DFT results

Ge₂Si [I4₁/amd] / PBEsol / cell volume per atom: 21.7 Å³ per atom